Ru(0001)-(2×2) with 0.25 ML of O in hcp sites, reacted SnCl4 (split into Cl3Sn (on O and Ru) and Cl (on Ru)), 0.99 nm⁻² coverage; r²SCAN on r²SCAN+rVV10 geometries (remark: other products may be lower); work function after adsorption: 4.89 eV